First-principles data

[LAK] monoclinic AgAlMo12Pt2 (No. 10): atomic volume = 16.1 Å³ per atom
[PET-MAD-S 1.6 (machine-learned potential)] orthorhombic ordered PtGe0.5Si0.5 (No. 31), biaxial ε∥ = +3%, (001) plane: atomic volume = 16.3 Å³ per atom
[PET-MAD-S 1.6 (machine-learned potential)] monoclinic AlAuO12Sb4 (No. 10): atomic volume = 12.1 Å³ per atom
[DFT-PBE] SnBi (Pm-3m): atomic volume = 29.8 Å³ per atom